Q: What does PET-OMat-S (machine-learned potential) give for Ir5CoNi2 in I4/mmm?
A: The atomic volume is 13.3 Å3/atom.

Task: estimate the r2SCAN result for Ti3WO8 in Immm.
Answer: mass density 5.900 g/cm3, mean NN distance 1.960 Å, lattice parameter along the a axis 5.927 Å, unit cell dimension b 6.528 Å, lattice constant c 6.626 Å and mean distance between the tungsten site and the 6 closest atoms 1.970 Å

Task: estimate the MS1 result for InAl5As3Bi3 in P3m1.
Answer: theoretical E_g 0.00 eV

Task: estimate the SevenNet-0 (machine-learned potential) result for ZrNb2Al4 in I4/mmm.
Answer: single-crystal elastic constant C44 12.06 GPa, Hill-averaged Poisson ratio 0.410, longitudinal acoustic velocity (polycrystalline average) 5.542 km s⁻¹, polycrystalline transverse sound velocity 2.165 km s⁻¹ and Debye temperature derived from elastic moduli 278.8 K

Task: estimate the WC result for CaAuCd3 in I4mm (remark: doubtful: it includes the strain energy of another functional's geometry).
Answer: formation energy -0.36 eV per atom

Q: What does PET-OMAD-S (machine-learned potential) give for Ti2RuSi2 in P4/mbm (-0.8% uniaxial strain along [100])?
A: The E_strain is 0.420 meV atom⁻¹ and the uniaxial stress (tension positive) is -1.226 GPa.

Q: What does PBEsol give for Cs4CdAs2 in R-3m?
A: The formation energy is -0.41 eV per atom.

Task: estimate the r2SCAN result for BaPdBN in P4/nmm.
Answer: electronic density of states near the Fermi level (within about 0.2 eV) 0.142 states/eV per atom